Simulation summary

PtCs₂C₂ (P3̄m1), neutral V(C) center, 30 atoms per supercell by DFT (PBEsol) => total magnetic moment per cell 1.999 μB, maximum local spin moment 0.506 μB
Ga3Al2P4As (Cm), neutral Ga-on-P antisite (site 3 of 4), 30-atom cell by DFT-LDA (remark: doubtful: the moment doesn't fit the electron count, so bands are partly filled on this k-mesh) => total magnetic moment per cell 0.518 μB, maximum local spin moment 0.166 μB
sellaite (MgF₂), neutral V(Mg) center, 24 atoms per supercell by DFT (PBE) => total magnetic moment per cell 2 μB
Na2PdC2 (P-3m1), Ag substituting for Pd, 1 in 6 by rSCAN (remark: doubtful) => total magnetic moment per cell 0.000 μB, maximum local spin moment 0.000 μB
CuPt-ordered Ga2PAs (R3m), Si substituting for Ga (next to 1 As and 3 P), 25% Si by DFT (PBE) (remark: doubtful) => total magnetic moment per cell 0.016 μB, maximum local spin moment 0.003 μB
Co₇Ti₄Ge₆ (Im3̄m), Au(Co) center (4-fold site), 7.14% Au doping by DFT (PBE) => total magnetic moment per cell 1.854 μB, maximum local spin moment 0.405 μB
CrCs₂S₂ (Ibam), Br(S) center, 25% Br doping by DFT (PBE) => total magnetic moment per cell 9 μB, maximum local spin moment 3.490 μB
H₄PF (P6₃mc), Se(F) center, substitution level 1/6 by DFT-LDA => total magnetic moment per cell 1 μB, maximum local spin moment 0.902 μB